compound, symmetry, functional, spin moment of Ag [μB]
Cs2AgF4, Cmce, r²SCAN+D4, 0.56